Computed values

[r2SCAN on r2SCAN+rVV10 geometries] β-Si3N4(0001) with 6.0 NH2 and 6.0 NH per nm², surface N atom (bonded to Si, and to W of the adsorbate; accepting an H bond from N; level with the adsorbate-free surface's top heavy atom) beside the adsorbed product of the step N-H* + WCl5 → N-WCl4* + HCl, coverage 0.67 per nm² (remark: the product may have lower forms): Bader charge of N (ground state) = -1.50 e, Bader charge of N (with the core hole, counting its charge) = -1.26 e
[r2SCAN on r2SCAN+rVV10 geometries] (101) face of alpha-cristobalite SiO2 carrying 4.9 hydroxyls per square nanometre as single silanols, N atom (in C6H20InN3; bonded to 2 C and In; accepting an H bond from O) of reacted In(NMe2)3 (turned into C6H20InN3 (with H2 from the slab, on O)), adsorbed at a surface density of 0.61 × 10¹⁴ per cm² (remark: other products may be lower): Bader charge of N (ground state) = -1.21 e, Bader charge of N (with the core hole, counting its charge) = -1.16 e, adsorbate's gain of Bader electrons with the core hole (which overstates the charge transfer) = 0.20
[DFT-r2SCAN] wurtzite GaN (P63mc), Sn on Ga's site next to a vacancy of Ga, charge -2: Bader charge of N (one atom 1.3 Å from the defect's centre) = -1.54 e, Bader charge of N (one atom 2.2 Å from the defect's centre) = -1.59 e, Bader charge of N (mean over 2 atoms 2.6 Å from the defect's centre) = -1.61 e, Bader charge of Ga (one atom 2.8 Å from the defect's centre) = 1.61 e, Bader charge of N (mean over 2 atoms 3.2 Å from the defect's centre) = -1.58 e, Bader charge of N (one atom 3.5 Å from the defect's centre) = -1.62 e
[r2SCAN on r2SCAN+rVV10 geometries] gaseous N,N'-di-tert-butylacetamidine (HtBu-amd), N atom (bonded to 2 C), isolated, in vacuum: Bader charge of N (ground state) = -1.30 e, Bader charge of N (with the core hole, counting its charge) = -1.18 e
[r2SCAN on r2SCAN+rVV10 geometries] hydroxylated monoclinic HfO2(-111), with 2.3 terminal OH and 2.3 bridging OH per nm², N atom (bonded to 2 C and Zr; one of 2 alike) of intact adsorbed Zr(NMe2)4, coverage 0.76 per nm² (remark: at best metastable, as a reacted form is lower): Bader charge of N (ground state) = -1.29 e, Bader charge of N (with the core hole, counting its charge) = -1.21 e, adsorbate's gain of Bader electrons with the core hole (which overstates the charge transfer) = 0.20, range of the initial-state N 1s shifts over the like atoms (highest less lowest) = 0.13 eV
[DFT-r2SCAN] wurtzite aluminum nitride (#186), O_N–B_Al complex, in the q = -1 charge state: Bader charge of N (mean over 2 atoms 2.0 Å from the defect's centre) = -2.33 e, Bader charge of N (one atom 2.1 Å from the defect's centre) = -2.33 e, Bader charge of Al (mean over 3 atoms 2.6 Å from the defect's centre) = 2.42 e, Bader charge of Al (mean over 4 atoms 3.5 Å from the defect's centre) = 2.39 e, Bader charge of N (mean over 2 atoms 3.9 Å from the defect's centre) = -2.40 e, Bader charge of N (mean over 2 atoms 4.2 Å from the defect's centre) = -2.40 e
[r2SCAN on r2SCAN+rVV10 geometries] unpassivated silicon (100) in the p(2×2) tilted-dimer structure, N atom (bonded to O and Co, and to Si of the surface) of intact adsorbed Co(CO)3(NO), adsorbed at a surface density of 0.85 × 10¹⁴ per cm²: Bader charge of N (ground state) = -0.94 e
[r2SCAN on r2SCAN+rVV10 geometries] bare, unpassivated (001) surface of the C54 polymorph of TiSi2, N atom (bonded to 2 H and N, and to Ti of the surface) of intact adsorbed N2H4, adsorbed at a surface density of 0.64 × 10¹⁴ per cm² (remark: the thin slab distorts; the surface is metastable, as it has a lower form): Bader charge of N (ground state) = -0.90 e, Bader charge of N (with the core hole, counting its charge) = -1.05 e, adsorbate's gain of Bader electrons with the core hole (which overstates the charge transfer) = 0.45
[r2SCAN on r2SCAN+rVV10 geometries] bare a-InGaZnO4, N atom (bonded to 2 C and Zr, and to In of the surface) of intact adsorbed Zr(NMe2)4, adsorbed at a surface density of 0.86 × 10¹⁴ per cm² (remark: one small patch, and a learned potential made the glass; partly dissociated, with a bond stretched by over 18%): Bader charge of N (ground state) = -1.27 e, Bader charge of N (with the core hole, counting its charge) = -1.20 e, adsorbate's gain of Bader electrons with the core hole (which overstates the charge transfer) = 0.27
[DFT-r2SCAN] 4H-silicon carbide (#186), F_i–N_C complex, 4H polytype, charge 0, on the C site with 4 Si at 1.89 Å, atom: N with 4 Si at 1.82 to 2.02 Å and 1 F at 2.21 Å, part of the defect: Bader charge of N (ground state) = -2.26 e
[DFT-r2SCAN] iridium (Ir) (#225), vacancy-trapped nitrogen, nearest neighbors of N: 3 Ir: Bader charge of N = -0.70 e, Bader volume of N = 9.0 Å³
[DFT-r2SCAN] rhodium aluminide (RhAl) (#221), bound N–vacancy pair, with the vacancy on the Rh site,, N with 4 Al and 1 Rh neighbors: Bader charge of N = -2.16 e, Bader volume of N = 13.2 Å³
[r2SCAN on r2SCAN+rVV10 geometries] adsorbate-free (111) surface of CoSi2 with Si/Co/Si as its top three atomic layers, N atom (bonded to 2 H and N) of intact adsorbed N2H4, adsorbed at a surface density of 0.91 × 10¹⁴ per cm²: Bader charge of N (ground state) = -0.76 e, Bader charge of N (with the core hole, counting its charge) = -0.93 e, adsorbate's gain of Bader electrons with the core hole (which overstates the charge transfer) = 0.51
[r2SCAN on r2SCAN+rVV10 geometries] bare, unpassivated (0001) surface of the α polymorph of Al2O3, N atom (bonded to H and 2 C) of intact adsorbed pyrrole, adsorbed at a surface density of 0.73 × 10¹⁴ per cm²: Bader charge of N (ground state) = -1.33 e, Bader charge of N (with the core hole, counting its charge) = -1.28 e, adsorbate's gain of Bader electrons with the core hole (which overstates the charge transfer) = 0.12
[r2SCAN on r2SCAN+rVV10 geometries] bare RuAl(110), N atom (bonded to H and 2 C, and to Ru of the surface) of intact adsorbed HNEtMe, coverage 1.00 per nm²: Bader charge of N (ground state) = -1.11 e, Bader charge of N (with the core hole, counting its charge) = -1.18 e, adsorbate's gain of Bader electrons with the core hole (which overstates the charge transfer) = 0.41
[r2SCAN on r2SCAN+rVV10 geometries] O-terminated TiN(111) (1 ML of O on the sites of the next N layer, with H on one third of the O atoms), N atom (in C6H20N3Sn, which has no bond to the surface; bonded to H, 2 C and Sn; donating an H bond to O; one of 2 alike) of reacted Sn(NMe2)4 (split into C6H20N3Sn (with H2 from the slab, with no bond to the surface) and C2H7N (with H from the slab, with no bond to the surface)), adsorbed at a surface density of 1.08 × 10¹⁴ per cm² (remark: an idealized termination; other products may be lower): Bader charge of N (ground state) = -1.20 e, range of the initial-state N 1s shifts over the like atoms (highest less lowest) = 0.15 eV